With harmonic transition-state theory on RPBE//rev-vdW-DF2, we obtain for the reaction RuCp2* + O* → Ru(cyclo[CCHCHCHCH])(Cp)* + OH* on Ru(0001) (remark: an adsorbate's ring lies on the surface, and has nearly left its metal) a log10 kb (s⁻¹ per site, unit coverages) at 300 °C of -3.3.

Calculations on a Si dangling bond (backed by two N and one O) with added CH3 near the interface of Si4O5N2 on Si(001) (1.9 Å into the amorphous Si4O5N2 from interface 1) with DFT-HSE06 (remark: one site in one model; the site was built around H, so may be tight; a lower structure may be missing; not checked against measurements) yield a free-radical CH3 binding energy (positive for binding), total charge 0 unchanged of 3.63 eV, a binding energy (positive if bound) relative to a free CH3 radical, Fermi level at the VBM of Si of 2.50 eV, an energy released on binding a free CH3 radical, Fermi level at the middle of the Si band gap of 3.06 eV and an energy to remove the bound CH3 as a free radical, with EF at the CBM of Si of 3.63 eV.

Calculations on an ordered monolayer of C6H6O (R-OH → RO* + H*, R = phenyl, H* on a surface anion) on bare rutile SnO2(110) (4.66 molecules per nm², 2 per cell) with optB88-vdW on rev-vdW-DF2 geometries (remark: not checked against measurements; sensitive to the slab's thickness) yield an average reaction energy per adsorbate (uncoated surface and gas as reference, negative = favourable) of -1.92 eV.

With DFT-r2SCAN, we obtain for a Mg substitutional on Ga next to a Li substitutional on Ga (Mg_Ga–Li_Ga) in gallium(III) nitride (GaN) (charge -1, C1 but nearly Cs symmetry, local vibrational mode: the highest of 5, mostly of atoms other than the defect's Li, in a phonon gap) a fractional contribution to the kinetic energy of the mode from one nitrogen atom located 2.05 Å from the defect lithium of 0.28, a fractional contribution to the kinetic energy of the mode from one nitrogen atom located 2.01 Å from the defect lithium of 0.27, a fractional contribution to the kinetic energy of the mode from one nitrogen atom located 1.95 Å from the defect lithium of 0.17 and a proportion of the vibrational mode's kinetic energy localised on the lithium of the defect of 0.07.

Calculations on the band of the rock of CH3 bonded to Si (the highest in wavenumber of 3 such; one mode per cell) at the reacting site after the step SiMe3* → SiMe2* + Me* (earlier: SiMe3(NMe2) dissociates at its bond to NMe2) on bare Ir(111) (1.0 nm² cell) with rev-vdW-DF2 (remark: such values missed their lab check in r2SCAN+rVV10; the product may have lower forms) yield a harmonic vibrational wavenumber ν̃ of 831 cm^-1.

With ωB97M-V/SMD//B3LYP-D4, we obtain for the aqueous oxidation of the Ge-Si bond of Ge(OH)3-SiH3 (a cluster model of SiGe) by H2O2 with HCl (3 further explicit waters, etchant at 1 mol/L, its parts already together, multistep oxidation) (remark: this method missed its lab check) a reactant-complex free energy at 25 °C, referenced to the free reactants of 9.3 kJ mol⁻¹, a Gibbs energy of the first intermediate relative to the separated reactants (with the bond broken and nothing in its place, 25 °C) of -31.7 kJ/mol, a ΔG(TS2) vs. separated reactants (Si–O formation, 2 H transfers, 25 °C) of 4.8 kJ mol⁻¹, a Gibbs energy of the second reaction intermediate referenced to the infinitely separated reactants (after bond scission, with no group in its place, 25 °C) of -21.7 kJ mol⁻¹, a Gibbs energy of the third intermediate relative to the separated reactants, with the bond broken and nothing in its place, 25 °C of -39.3 kJ mol⁻¹ and a Gibbs energy of the fourth transition state relative to the separated reactants (Ge-O forms, O-O breaks and 2 H transfers, 25 °C) of 36.7 kJ/mol.

With r²SCAN on r²SCAN+rVV10 geometries, we obtain for γ-InSe (R3m) with Zn on 6.25% of the In sites (1.1×10²¹ cm⁻³) (bulk layered crystal, periodic array of neutral dopants, site beside 3 Se and 1 In (in its layer's lower half, along z), at the undoped r2SCAN+rVV10 lattice, site symmetry 3m, no spin-orbit coupling) (remark: the same calculation in HSE06 missed its lab check; another form is close in energy, and other methods may prefer it; the mass is rough, as the band is strongly mixed) a hole optical effective mass of 0.675 m_e and a plasma energy Ep without background dielectric screening of 1.47 eV.

With r²SCAN+rVV10, we obtain for the alpha-PbO2-type polymorph of TiO2 with 2 yttrium and 1 molybdenum co-substituted for titanium in every 16 formula units (space group P1, fully optimized lattice, most stable atomic arrangement found) (remark: not checked against measurements; the α-PbO2-type cell is partly reconstructed; the α-PbO2-type cell's phonons weren't tested) an average length of the bonds to yttrium of 2.259 angstrom, a CN_eff(Y) of 6.4, an average length of the bonds to titanium of 1.937 angstrom, a CN_eff(Ti) of 5.3, an average length of the bonds to molybdenum of 1.845 angstrom and a CN_eff(Mo) of 4.7.